Calculated properties

* monoclinic In2Ga2AlAs5 (indium gallium aluminum arsenide) in Cm: TPSS calculated band gap 0.21 eV